Simulation summary

1. L12 Mn3Ge (space group #221): HISS (remark: doubtful; without LO-TO splitting) highest Γ-point phonon frequency 224 cm⁻¹